Calculated properties

Crystal  Space group  Method  E_f [eV/atom]
AgSrO2  P4/mmm  SevenNet-l3i5 (machine-learned potential)  -1.46